Simulation summary

| formula | symmetry | system | functional | remark | result |
|---|---|---|---|---|---|
| V8Pt | I4/mmm, No. 139 | (1 0 1) slab, 11.4-Å-thick slab | DFT (PBEsol) | - | work function 3.8 eV |
| K4MnCl6 | Im-3m, No. 229 | neutral Cl vacancy (VCl), calculated in a cell of 44 atoms | DFT (r2SCAN) | - | calculated largest energy gap near the Fermi level 2.114 eV; calculated HOMO-LUMO gap 0.789 eV |
| Cs2BaI4 | C2/m, No. 12 | (0 1 0) slab, 10.1-Å-thick slab | DFT (LDA) | doubtful: it includes the strain energy of another functional's geometry | specific surface energy 0.2 J/m^2 |
| WTiMo2Se8 | Pmm2, No. 25 | neutral interstitial Mo (Mo_{i}), relative to the pure elements, supercell of 24 atoms | optB86b-vdW | doubtful: it includes the strain energy of another functional's geometry | defect formation energy 2.7 eV |